SiF3–CH3 + OH⁻(aq) (Si–C cleavage, low-k SiCOH cluster model), with 3 extra explicit water molecules and 1 M etchant, via an associative route
functional: PBE0-D3(BJ)/SMD//B3LYP-D4
remark: this method missed its lab check; the change with temperature is unreliable
log10 of the Eyring rate per bond in s⁻¹ (80 °C, 1 mol/L of etchant): -7.3

surface reaction CCN_ads → CN_ads + C_ads over Ir(111)
functional: optB88-vdW//rev-vdW-DF2
remark: not checked against measurements
reaction energy (each species adsorbed separately): 0.25 eV

S/Ni(100) with 8.3 S atoms nm⁻² adsorbed on the originally clean surface, reaction 1/2 S2(g) → S(surface), in-plane supercell area: 0.96 nm2
functional: rev-vdW-DF2//r2SCAN+rVV10
remark: r2SCAN+rVV10 missed its lab check; its electronic state is in doubt
mean reaction energy (from zero up to this coverage): -3.14 eV
mean reaction energy (from 4.2 per nm² up to this coverage): -2.73 eV

interstitial hydrogen in amorphous indium gallium zinc oxide (In:Ga:Zn = 2:3:1), structure 1, 174 atoms per cell
functional: HSE06 + transition-state theory with r2SCAN prefactors
remark: a learned potential made the glass; the activation energy is too high, to judge by measurements
log10 of the defect's diffusivity in cm²/s (charge +1, at 100 °C): -18.0
log10 of the defect's diffusivity in cm²/s (charge +1, at 200 °C): -14.4
log10 of the defect's diffusivity in cm²/s (charge +1, at 300 °C): -12.0
log10 of the defect's diffusivity in cm²/s (charge +1, at 400 °C): -10.4

the reaction Al(C2H5)3Cl* + Ta(CH3)3Cl* → Ta(C2H5)(CH3)3Cl* + Al(C2H5)2Cl* on Al-terminated Al3Ta(110)
functional: harmonic transition-state theory on r2SCAN+rVV10//rev-vdW-DF2
remark: the same calculation in rev-vdW-DF2 missed its lab check on barriers; the barrier may be too low, as DFT didn't follow the whole path; a much lower path may exist; an earlier saddle may be higher
log10 of the forward rate constant in s⁻¹ (200 °C, per site at unit coverages): -9.2
log10 of the forward rate constant in s⁻¹ (300 °C, per site at unit coverages): -5.5
log10 of the forward rate constant in s⁻¹ (400 °C, per site at unit coverages): -2.9
log10 of the backward rate constant in s⁻¹ (300 °C, per site at unit coverages): -1.4

F-atom loss on electron ionization of gaseous InFI2 (products: InI2⁺ + F + 2 e⁻)
functional: PBE0-D3(BJ)//ωB97X-D3(BJ)
remark: not checked against measurements
thermochemical threshold energy at 0 K: 11.68 eV

pyrrole adsorbed on amorphous SiO2 with 2.1 OSiMe3 and 2.1 OH per nm², 0.69 intact molecules per nm²
functional: r2SCAN+rVV10
remark: not checked against measurements; distant slab atoms move, so it may depend on the cell's size; one small patch, and a learned potential made the glass; the surface is metastable, as it has a lower form
adsorption energy (negative if bound): -0.60 eV

polar orthorhombic Pca21 phase of HfO2 in which aluminum replaces 12.5% of the cations, filling consecutive cation planes normal to c one at a time, and 3.12% of the oxygen atoms are removed for charge balance, homogeneous switching, Pca2_1 → Pbcm → Pca2_1 with O crossing the cation planes, stress-free Hf28Al4O62 cell
functional: HSE06 on r2SCAN+rVV10 geometries
remark: not checked against measurements
switching barrier: 145.3 meV per formula unit